Simulation summary

intermediate in the aqueous cleavage of the Si-Br bond of Si(SiH3)3-Br (a cluster model of silicon after a halogen's etch) by F⁻, 2 further explicit waters, etchant at 1 mol/L, associative path; at this point: adduct; B3LYP-D4/C-PCM; Si-Br distance (bond to the leaving group) 2.940 Å; Si-F distance (new bond) 1.719 Å; angle between the new bond and the bond to the leaving group 179 degrees
intermediate in the aqueous cleavage of the Si-Br bond of Si(SiH3)3-Br (a cluster model of silicon after a halogen's etch) by acid hydrolysis with H3O⁺, 2 further explicit waters, etchant at 1 mol/L, associative path; at this point: adduct; B3LYP-D4/C-PCM; Si-Br distance (bond to the leaving group) 2.557 Å; Si-O distance (new bond) 2.211 Å; angle between the new bond and the bond to the leaving group 177 degrees